DFT results

crystal & symmetry & case & theory & net spin magnetisation per cell [Bohr magnetons] & largest on-site spin moment [Bohr magnetons] \\
\hline
tarbuttite (HZn2PO5) & - & substitutional Cu on the Zn site (CuZn) (site 1 of 2), 1/8 substitution & DFT (PBEsol) & 1 & 0.631 \\
lutetium yttrium aluminum oxide LuYAl2O6 & Imm2, No. 44 & substitutional Zr on the Lu site (ZrLu), 1/4 substitution & DFT (PBEsol) & 0.999 & 0.594 \\